We ran rev-vdW-DF2 on *CH$_3$C → *CH$_2$C + *H over Ru(10$\bar{1}$5) (remark: this method missed its lab check) and found that its E$_a$ from the adsorbed reactant is 0.46 eV.